- B4As2BiSb (P-42m, No. 111): r²SCAN (remark: doubtful: it includes the strain energy of another functional's geometry) mixing energy relative to B2AsSb and B2AsBi in the P-4m2 structure 3.352 meV atom⁻¹